{"formula": "chlorinated monoclinic HfO2(-111), with 2.3 terminal Cl and 6.9 bridging Cl per nm²", "case": "reaction Cl* + MoF6 → F* + MoF5Cl, 1.31 nm² cell, gas at 10 Pa", "xc": "transition-state theory on ωB97M-V//r²SCAN+rVV10", "remark": "r2SCAN+rVV10 missed its lab check on sticking probabilities; includes the strain of a crowded layer; the saddle covers only part of the step", "Arrhenius activation energy of the reaction from the adsorbed state at 250 °C [eV]": 0.79, "log k (base 10, k in s⁻¹) for the surface reaction from the adsorbed state at 250 °C": 2.7, "decadic logarithm of the reverse reaction rate constant, k in s⁻¹, at 250 °C": 4.0, "log10 of the reactive sticking coefficient at 250 °C": -10.4}
{"formula": "clean TiN(100)", "case": "MoCl5 adsorbed on a full inhibitor layer of diethyl sulfide (bound by Et2S → C2H5S* + C2H5*; 2.2 per nm²), less one molecule per cell,, 1.78 nm² cell", "xc": "r²SCAN+rVV10", "remark": "not checked against measurements; its electronic state is in doubt", "molecular E_ads, negative for exothermic adsorption [eV]": -5.46}
{"formula": "pristine Pt(111)", "case": "tetrakis(dimethylamido)hafnium adsorbed on a full inhibitor layer of butanal (bound by butanal → C4H7O* + ½ H2; 5.4 per nm²), 1.67 nm² cell", "xc": "r²SCAN+rVV10", "remark": "the reference layer relaxed to a lower form", "closest Hf···H contact, Hf of the molecule to H of an inhibitor [Å]": 3.37, "z(Hf, precursor) − z(top heavy atom, undisturbed layer) [Å]": 3.7, "Bader charge of the adsorbate [e]": 0.02}
{"formula": "β-Si3N4(0001) with 6.0 Si-H/nm² and 6.0 NH/nm²", "case": "reaction Si-H* + MoCl5 → Si-Cl* + MoHCl4, 1.50 nm² cell, gas at 10 Pa", "xc": "transition-state theory on rev-vdW-DF2//r²SCAN+rVV10", "remark": "this method missed its lab check on sticking probabilities; with estimated vibrations", "decadic logarithm of the reverse reaction rate constant, k in s⁻¹, at 250 °C": 2.7, "log10 of the reactive sticking coefficient at 250 °C": -10.2}
{"formula": "pristine Mo(110)", "case": "reaction MoF6 → MoF4* + F* + F* at a full inhibitor layer of ethanol (bound by EtOH → C2H5O* + ½ H2; 5.9 per nm²), 1.54 nm² cell", "xc": "rev-vdW-DF2//r²SCAN+rVV10", "remark": "not checked against measurements; the inhibitors move aside, over an unknown barrier", "ΔE_rxn (separated reactants → adsorbed products) [eV]": -3.00}
{"formula": "pristine W(110)", "case": "dichlorobis(cyclopentadienyl)hafnium adsorbed on a full inhibitor layer of aniline (bound by aniline → C6H6N* + ½ H2; 2.7 per nm²), 1.48 nm² cell", "xc": "r²SCAN+rVV10", "closest H···H contact between the adsorbed molecule and the inhibitor layer [Å]": 2.06, "z(Hf, precursor) − z(top heavy atom, undisturbed layer) [Å]": 1.6, "Bader charge of the adsorbate [e]": -0.01}
{"formula": "pristine Ru(0001)", "case": "reaction Ru(acac)2(CO)2 → Ru(acac)(CO)2* + acac* (Ru(acac)2(CO)2 = bis(acetylacetonato)dicarbonylruthenium) at a full inhibitor layer of acetic acid (bound by AcOH → C2H3O2* + ½ H2; 7.6 per nm²), 1.57 nm² cell, gas at 10 Pa", "xc": "transition-state theory on r²SCAN+rVV10", "remark": "not checked against measurements; a surface atom is drawn up, over an unknown barrier; from a constrained structure, not a true saddle; with estimated vibrations", "log10 A (s⁻¹), reaction from the adsorbed state, 250 °C": 11.4, "log k (base 10, k in s⁻¹) for the surface reaction from the adsorbed state at 250 °C": -58.1}
{"formula": "methylated a-SiO2 representing SiOCH, with surface densities of 2.8 nm⁻² for Si-CH3 and 1.4 nm⁻² for OH", "case": "bis(hexafluoroacetylacetonato)copper adsorbed on a full inhibitor layer of (dimethylamino)trimethylsilane (bound by SiMe3(NMe2) + H* → SiC3H9* + C2H7N; 0.7 per nm²), 1.45 nm² cell", "xc": "transition-state theory on r²SCAN+rVV10", "remark": "not checked against measurements; crowded by its periodic images; one patch of a glass that a learned potential made; the slab may have a lower form; with estimated vibrations", "E_a(molecular desorption, 250 °C) in the Arrhenius rate law [eV]": 0.91, "log₁₀ of the Arrhenius prefactor for desorption of the intact molecule, in s⁻¹, at 250 °C": 18.5, "log10 of the first-order rate constant for molecular desorption in s⁻¹ at 150 °C": 7.6, "log10 of the first-order rate constant for molecular desorption in s⁻¹ at 250 °C": 9.7, "log10 of the first-order rate constant for molecular desorption in s⁻¹ at 350 °C": 11.1}
{"formula": "pristine Cu(111)", "case": "reaction Co(CO)3(NO) → Co(CO)3* + NO* at a full inhibitor layer of butanethiol (bound by BuSH → C4H9S* + ½ H2; 6.1 per nm²), 1.48 nm² cell, gas at 10 Pa", "xc": "transition-state theory on r²SCAN+rVV10", "remark": "not checked against measurements; from a constrained structure, not a true saddle; the final products' energy is unknown; the inhibitors move aside, over an unknown barrier; with estimated vibrations", "log10(net TOF / s⁻¹) at 150 °C, without competing reactions": -33.7, "log10(net TOF / s⁻¹) at 250 °C, without competing reactions": -27.4, "log10(net TOF / s⁻¹) at 350 °C, without competing reactions": -23.1}
{"formula": "bare TiSi2(001) in the C54 phase", "case": "reaction C4H10O3P* + H2 → BuPO3H2 + H* at a full inhibitor layer of butylphosphonic acid (bound by BuPO3H2 → PC4H10O3* + H*; 3.8 per nm²), 1.57 nm² cell", "xc": "RPBE//r²SCAN+rVV10", "remark": "r2SCAN+rVV10 missed its lab check on layers' densities and losses; a higher saddle may lie on the way; the slab has a lower form", "activation barrier from the adsorbed state [eV]": 0.47, "E_TS − E(separated reactants) [eV]": 0.63}
{"formula": "Si0.5Ge0.5(100)-(2×1), with one H on each dimer atom", "case": "reaction MoOCl4 → MoOCl3* + Cl* (opening one of the surface's Si-Ge bonds), 1.22 nm² cell, gas at 10 Pa", "xc": "transition-state theory on optB88-vdW//r²SCAN+rVV10", "remark": "r2SCAN+rVV10 missed its lab check on sticking probabilities; a lower path may exist; a spin crossing wasn't calculated; a structure isn't fully relaxed; an electron probably moves on adsorption; its electronic state is in doubt; one random arrangement of the alloy; other bonds change too; the product can fall back, so it assumes a further step that takes 1 s; with estimated vibrations", "log10(net TOF / s⁻¹) at 150 °C, without competing reactions": -3.9, "log10(net TOF / s⁻¹) at 250 °C, without competing reactions": -5.8, "log10(net TOF / s⁻¹) at 350 °C, without competing reactions": -7.1, "log10(net TOF / s⁻¹) at 450 °C, without competing reactions": -8.0}
{"formula": "θ-TaN(0001), with a full layer of NH in the places of the next N", "case": "reaction N-H* + SiMe3(NMe2) → N-SiMe3* + HNMe2 (SiMe3(NMe2) = (dimethylamino)trimethylsilane), 0.89 nm² cell", "xc": "r²SCAN+rVV10", "remark": "not checked against measurements; a structure isn't fully relaxed", "ΔE_rxn (separated reactants → adsorbed products) [eV]": -0.79, "overall reaction energy, separated reactants to separated products [eV]": -0.33, "desorption energy of the gaseous by-product [eV]": 0.46}
{"formula": "wurtzite CoO(0001) with 5.7 bridging OH per nm² (a model of native cobalt oxide)", "case": "reaction O-H* + MoO2Cl2 → O-MoO2Cl* + HCl at a full inhibitor layer of 3-hexyne (bound by hexyne + H* → C6H11*; 2.8 per nm²), less one molecule per cell,, 1.40 nm² cell, gas at 10 Pa", "xc": "transition-state theory on HSE06-D3(BJ)//r²SCAN+rVV10", "remark": "not checked against measurements; other bonds change too; with estimated vibrations", "decadic logarithm of the reverse reaction rate constant, k in s⁻¹, at 400 °C": 9.1}
{"formula": "amorphous Ta2O5 surface with an OH density of 4.7 nm⁻²", "case": "reaction C2H5O* + H2O → EtOH + OH* at a full inhibitor layer of ethanol (bound by EtOH + OH* → C2H5O* + H2O; 4.7 per nm²), 1.27 nm² cell, gas at 10 Pa", "xc": "transition-state theory on ωB97M-V//r²SCAN+rVV10", "remark": "r2SCAN+rVV10 missed its lab check on layers' densities and losses; one patch of a glass that a learned potential made; the slab has a lower form", "Arrhenius activation energy of the reaction from the adsorbed state at 250 °C [eV]": 0.62, "log k (base 10, k in s⁻¹) for the surface reaction from the adsorbed state at 250 °C": 6.6, "decadic logarithm of the reverse reaction rate constant, k in s⁻¹, at 250 °C": 9.9, "Arrhenius activation energy for desorption of the gaseous product at 250 °C [eV]": 0.60, "log10 of the desorption rate constant of the gaseous product in s⁻¹ at 250 °C": 11.9, "log10 of the reactive sticking coefficient at 250 °C": -4.5}
{"formula": "pristine Co(0001)", "case": "reaction RuCp2 → C10H9Ru* + H* (by C-H scission; RuCp2 = bis(cyclopentadienyl)ruthenium), 0.84 nm² cell", "xc": "r²SCAN+rVV10", "remark": "this method missed its lab check on barriers; a higher saddle may lie on the way", "E_TS − E(separated reactants) [eV]": -0.56}
{"formula": "amorphous WO3 with 4.1 OH per nm² (a model of tungsten's native oxide)", "case": "reaction O-H* + MoO2Cl2 → O-MoO2Cl* + HCl at a full inhibitor layer of butylphosphonic acid (bound by BuPO3H2 + OH* → PC4H10O3* + H2O; 1.4 per nm²), less one molecule per cell,, 1.46 nm² cell", "xc": "r²SCAN+rVV10", "remark": "not checked against measurements; one patch of a glass that a learned potential made", "ΔE_rxn (separated reactants → adsorbed products) [eV]": -0.48, "overall reaction energy, separated reactants to separated products [eV]": -0.23}